Calculated properties

According to r2SCAN, cleavage along a (111) plane doped with Pb at Ir sites in iridium (Fm3̄m) (3.91 Pb atoms/nm² (1 per 4 primitive surface cells), charge-neutral supercell, cleaved between atomic layers 2.22 Å apart) has a rigid separation energy in the large-separation limit of 3.989 J/m2.
According to r2SCAN, an In-site vacancy near the interface of HfO₂ atop In-terminated InAs(001) (3.5 Å into the InAs from interface 2, the lower cation-terminated (001) face of InAs against HfO2, at a site bonded to 4 As, Fermi level at the VBM of InAs, against tetragonal In) (remark: one site in one model; not checked against measurements) has a formation energy for a defect charge of 0 of 3.06 eV and a formation energy for a defect charge of -2 of 3.70 eV.
At the r2SCAN molecular dynamics level, one impact of a neutral 75 eV Ar atom on Si(100)-(2×1), with one F on each dimer atom (incident along the normal, on a line that passes 1.31 Å from Si 2.5 Å below the top and 0.63 Å from Si 3.9 Å below the top, slab at 0 K, depths below the host's highest atom, negative above it) (remark: the slab is thin for this impact; one trajectory, not a mean) shows an instantaneous depth of the bombarding particle 21.3 fs into the trajectory of -0.09 Å, an instantaneous depth of the bombarding particle 24.8 fs into the trajectory of 0.56 Å, an instantaneous depth of the bombarding particle 39.1 fs into the trajectory of 2.82 Å, an instantaneous depth of the bombarding particle 44.2 fs into the trajectory of 3.10 Å, an instantaneous depth of the bombarding particle 208.9 fs into the trajectory of 3.70 Å and an instantaneous depth of the bombarding particle 349.6 fs into the trajectory of 1.92 Å.
According to RPBE//rev-vdW-DF2, H₂O₂* → 2 OH* on O-precovered Rh(111) (11.9 O/nm²) (surface cell area 1.01 nm²) (remark: any barrier to entering the layer is left out) has an apparent activation energy relative to the gas-phase reactant of 0.42 eV.
At the r2SCAN+rVV10 level, the reaction Pb* + 2 F* + 2 Ga(NMe2)3(g) → Pb vacancy + Pb(NMe2)2(g) + 2 GaF(NMe2)2(g) at a top Pb atom (originally bonded to 7 F) on β-PbF₂(111) surface (1.35 nm² surface cell) (remark: this method missed its lab check on which materials etch; may include a rearrangement of the surface; the vacancy's form may be peculiar to r2SCAN+rVV10) shows a ΔE_overall per atom removed of 3.11 eV.
According to PBEsol, TiO₂:Sc (rutile, 2 Sc_Ti + 1 V_O in 24 f.u.) (lowest-energy arrangement identified, unstressed, P1, a ≤ b in the ideal rutile setting, single-domain constant-strain response at 0 K) (remark: the same calculation in r2SCAN+rVV10 missed its lab check; a very soft mode makes the permittivity uncertain along one axis; the cell is polar, so this may be a frozen ferroelectric's response; undoped rutile TiO2 comes out much too soft) has a smallest principal component of the static permittivity tensor of 139, an intermediate principal static relative permittivity of 239 and a largest principal component of the total (electronic + ionic) static dielectric tensor of 850.
At the RPBE//r2SCAN+rVV10 level, the ligand transfer F* + GaCl3 → Cl* + GaFCl2, which hands Cl to a top Al atom (originally bonded to 3 O and 3 F) on F-terminated α-Al₂O₃(0001) (15.3 F/nm²) (1.37 nm² surface cell) (remark: r2SCAN+rVV10 missed its lab check on barriers; a surface atom is also pulled from its site) shows an activation energy from the adsorbed state of 2.17 eV, a transition state energy with respect to the separated reactants of 2.37 eV and an activation energy of the reverse reaction, measured from the adsorbed products of 0.38 eV.
According to RPBE//r2SCAN+rVV10, the ligand transfer F* + Zn(acac)2 → acac* + ZnF(acac), which hands acac to a top Li atom (originally bonded to 5 F) on LiF (100) (1.18 nm² surface cell) (remark: r2SCAN+rVV10 missed its lab check on barriers; a higher saddle may lie on the way; crowded by its periodic images; no saddle was found; the ligand ends on another atom) has an activation energy from the adsorbed state of 0.74 eV and an overall energy barrier, desorption included (largest energy rise from any state to any later state) of 1.62 eV.